formula  case  theory  remark  lowest-energy charge state with the Fermi level at the Si₀.₇₅Ge₀.₂₅ valence band edge [e]  charge state with the lowest formation energy for EF at the CBM of Si₀.₇₅Ge₀.₂₅ [e]
interstitial H near the interface of pseudomorphic Si on Si0.75Ge0.25(001)  8.2 Å into Si₀.₇₅Ge₀.₂₅ from interface 1, Si coordination 2 (charge +1) and 1 (charge -1)  HSE06  one site in one model; shallow levels aren't counted  1  -1